First-principles data

We ran r²SCAN+rVV10 on rev-vdW-DF2 geometries on Re single atom on pristine 1H-phase TaS2 monolayer, free-standing (remark: this method missed its lab check; a second code binds it more weakly; noisy, as this method makes the sheet falsely magnetic) and found that its binding energy at the global-minimum site with respect to the free atom, positive if bound is 5.55 eV and its relative energy of the permeation transition state (reference: isolated atom) is -2.58 eV.